r2SCAN predicts that Y2TaAlC2 in P63/mmc has a net magnetization of 0.00 μB/atom.